Computed values

[vdW-DF-cx] CsRb3Cl4 in Im-3m: formation energy = -2.40 eV atom⁻¹
[DFT-PBEsol] B2 AuMg: formation energy = -0.60 eV atom⁻¹
[DFT (LDA)] NiFe in P-6m2 (remark: doubtful: it includes the strain energy of another functional's geometry): formation energy = 0.04 eV atom⁻¹
[DFT-PBEsol] HfNiSi2 in Pmn21: formation energy = -0.66 eV atom⁻¹